Calculated properties

Calculations on Ta2CrSe4 (space group C2/m) (on the lattice of HfTa2Se4) with DFT (r2SCAN) yield a magnetization M of 0.55 Bohr magnetons per atom.